r2SCAN+rVV10 predicts that a 2D sheet of Sn₃Se₅S (strained +3% along both in-plane axes) (remark: doubtful) has an electron affinity of 5.33 eV.
HSE03 predicts that a 2D sheet of GeSb₂STe₃ (-1.5% in-plane uniaxial strain perpendicular to the shortest lattice vector) (remark: doubtful) has an electron affinity of 4.63 eV.
DFT-PBEsol predicts that a 2D sheet of WSeTe (remark: doubtful) has an electron affinity of 3.19 eV.
WC gives a 2D sheet of ordered WSe₁.₅S₀.₅ an electron affinity of 3.70 eV.